First-principles data

According to r2SCAN, MnRh2Pt6 [C2/m] (remark: not the ground state; doubtful) has a mean atomic volume of 14.8 Å3/atom.
At the PBEsol level, ScRh4In3 [Pmmm] shows a mean atomic volume of 16.2 Å3/atom.
At the PBEsol level, Cd4ZnSeTe4 [I-4m2] shows a mean atomic volume of 31.7 Å3/atom.
At the PBEsol level, MoPd2Cu [Fmmm] (remark: doubtful: it relaxed to a cell whose proportions differ from the given one's by over 8%) shows a mean atomic volume of 13.9 Å3/atom.